Computed values

According to HSE06 hybrid DFT, neutral hydrogen in an interstitial position (H<sub>i</sub>) in Mg<sub>2</sub>Tl in P31m (supercell of 54 atoms) has a mean density of states in a window of roughly ±0.4 eV centred on E<sub>F</sub> of 0.306 states/eV per atom.
According to r2SCAN+SOC, the (100) surface of MnPdNiGa in I-4m2 (3.8 Å film) has a magnetic moment per atom of 1.15 μB per atom.